Calculated properties

thermal ALD of NiSi on Ni/Si-terminated NiSi(010) (axes b < a < c) from Ni(acac)2, then Si2H6, doses: 10 Pa for 2 s then 100 Pa for 10 s, with 5 s purges, acac: acetylacetonate; a mean-field microkinetic model on optB88-vdW//rev-vdW-DF2 (worse than guessing on published processes) (remark: this model missed its lab check; the precursor already loosens a ligand as it lands; the model has no sink for the precursor's carbon, so any that stays limits growth; saturation is unsure, as dense layers rebuild the surface; no growth of NiSi, with solid SiO2 favoured; that may be false, as this functional puts deposition too far uphill); net Ni GPC at 100 °C: 0.00 atoms/nm²; net Si GPC at 100 °C: 0.00 atoms/nm²; net Ni GPC at 200 °C: 0.00 atoms/nm²; net Si GPC at 200 °C: 0.00 atoms/nm²; net Ni GPC at 300 °C: 0.00 atoms/nm²; net Si GPC at 300 °C: 0.00 atoms/nm²
thermal ALD cycle Ni(CH₂CHCH₂)₂ / purge / O₃ / purge for Ni on Ni(111), doses: 10 Pa for 2 s then 100 Pa for 10 s, with 5 s purges; a mean-field microkinetic model on RPBE//rev-vdW-DF2 (worse than guessing on published processes) (remark: this model missed its lab check; the growth of metal is probably false, as such processes give oxides; the model has no sink for the precursor's carbon, so any that stays limits growth; saturation is unsure, as dense layers rebuild the surface; no growth of Ni; that may be false, as this functional puts deposition too far uphill); net Ni GPC at 200 °C: 0.00 atoms/nm²; net Ni GPC at 300 °C: 0.019 atoms/nm²; net Ni GPC at 400 °C: 0.047 atoms/nm²